With GGA-PBEsol, we obtain for LuGe2TaO6 in Fm-3m an E_form of -2.06 eV atom⁻¹. Calculations on CoPdNi2 in #119 with PET-OMat-S (machine-learned potential) yield an E_form of 0.04 eV atom⁻¹. Calculations on CoAuNi2Ge4 in #6 with GGA-PBE (remark: doubtful: it includes the strain energy of another functional's geometry) yield an E_form of -0.14 eV atom⁻¹. Calculations on Cd6STe5 in #8 with PET-OMat-S (machine-learned potential) yield an E_form of -0.47 eV atom⁻¹. Calculations on MgZnAl4O8 in #216 with GGA-PBE yield an E_form of -2.81 eV atom⁻¹. With PET-OMat-S (machine-learned potential), we obtain for HfTi2NiSi4 in Pm an E_form of -0.55 eV atom⁻¹. Calculations on Mn3Cu3Sn2 in #99 with GGA-PBEsol yield an E_form of 0.10 eV atom⁻¹. With WC, we obtain for LaScAl2O6 in P-3m1 (remark: doubtful: it includes the strain energy of another functional's geometry) an E_form of -3.22 eV atom⁻¹.